Compound & Case & Theory & Remark & Electron affinity (EA) [eV] \\
\hline
thallium gallium telluride & two-dimensional (2D) nanosheet, uniaxial ΔL/L0 = +1.5% along the in-plane direction orthogonal to a shortest lattice vector & revPBE & doubtful & 3.95 \\
H3OBr & two-dimensional (2D) nanosheet & PBE & - & 2.26 \\
ZrSSe & two-dimensional (2D) nanosheet & HSE06@PBE & doubtful & 4.72 \\
In3GaTe4 & sheet, +3% biaxial strain in its plane & HSE06 & - & 4.26 \\
manganese phosphorus trisulfide & two-dimensional (2D) nanosheet, under an in-plane biaxial strain of +0.75% & PBE & - & 5.16 \\
SnGeS2Se2 & two-dimensional (2D) nanosheet & HSE06 & doubtful & 5.57 \\
LiBiBr4 & sheet, +1% biaxial strain in its plane & PBE & - & 4.62 \\
Bi2ScSbSe2Te4 & two-dimensional (2D) nanosheet, under an in-plane biaxial strain of +6% & HSE06 & doubtful & 5.01 \\
InAl2GaSe6 & two-dimensional (2D) nanosheet, under an in-plane biaxial strain of +1.2% & optB88-vdW & doubtful & 5.47 \\
stannous chloride & two-dimensional (2D) nanosheet & HSE06@PBE & - & 4.15 \\
WSe2 & sheet & PBE & - & 3.54 \\
gallium nitride & two-dimensional (2D) nanosheet & PBE0@PBE & - & 2.25 \\
molybdenum diselenide & two-dimensional (2D) nanosheet & PBEsol+SOC & - & 3.97 \\
germanium selenide & two-dimensional (2D) nanosheet, uniaxial Δa/a0 = +2.4% at fixed transverse dimensions, with a the shortest lattice vector & HSE06@PBE & - & 3.32 \\
BiIn2SbTe6 & sheet, -2% uniaxial strain along a shortest lattice vector & SCAN & - & 5.03 \\
Hf2ZrS6 & sheet, +0.75% biaxial strain in its plane & HSEsol & - & 5.01 \\
SnO & sheet, +4% uniaxial strain along a shortest lattice vector & PBE+D3(BJ) & - & 2.43 \\
GeSnSe4 & sheet, on the lattice of ZrSnSe4 & PBEsol & - & 5.72 \\
Bi3AsSe6 & two-dimensional (2D) nanosheet, uniaxial strain of +1.2% parallel to the shortest primitive vector & PBE & doubtful & 5.21 \\
SnCdSe2 & two-dimensional (2D) nanosheet & SCAN & doubtful & 3.97 \\
BiInSe2Te & two-dimensional (2D) nanosheet & LAK & - & 5.95 \\
GeSb2S4 & sheet & LDA & doubtful & 4.94 \\
WMoSe4 & sheet, on the lattice of WMoS4 & PBE & - & 3.62 \\
ordered InSe0.5S0.5 & two-dimensional (2D) nanosheet & PBE0@PBE & doubtful & 4.20 \\
ZrSn3S8 & sheet, -1.2% biaxial strain in its plane & PBE & - & 5.99 \\
SnSb2Se2Te2 & two-dimensional (2D) nanosheet, uniaxial strain of +1.6% parallel to the shortest primitive vector & HSE06@PBE & doubtful & 4.31 \\
ordered MoS1.5Se0.5 & two-dimensional (2D) nanosheet, under an in-plane biaxial strain of +0.5% & revPBE & doubtful & 3.73 \\
AsSbI6 & two-dimensional (2D) nanosheet & PBE & - & 4.07 \\
ScBiSe2Te & two-dimensional (2D) nanosheet & WC & doubtful & 4.74 \\
molybdenum trioxide & two-dimensional (2D) nanosheet, +1% in-plane uniaxial strain perpendicular to the shortest lattice vector, other dimensions fixed & r2SCAN & - & 6.58 \\
GeSb2Se2Te2 & sheet, +1.5% uniaxial strain along a shortest lattice vector, other dimensions held & r²SCAN+SOC & doubtful & 5.88 \\
WMoS4 & sheet & RPBE & - & 3.93 \\